Computed values

r2SCAN-D4//rev-vdW-DF2 gives the sublimation 1/2 Al2(C6H15OSi)4H2(s) → AlC12H31O2Si2(g) (C6H15OSi has SMILES CC(C)(C)[Si](C)(C)[O-]) (molecular crystal, space group Pbcn, 4 formula units per primitive cell) (remark: the same calculation in rev-vdW-DF2 missed its lab check on differences between like compounds) a static-lattice sublimation energy of 206.3 kJ mol⁻¹ and an approximate solid-to-gas enthalpy change at 298 K (static energy change − 2RT) of 201.3 kJ mol⁻¹.